{"formula": "HfB2", "sg": "P6/mmm", "case": "Fe migration by the vacancy mechanism, on Hf's site, paired with a vacancy of Hf", "xc": "PBEsol on r2SCAN geometries", "remark": "not checked against measurements; may not be converged with the cell's size", "solute-vacancy binding energy (positive if they attract) [eV]": -0.04}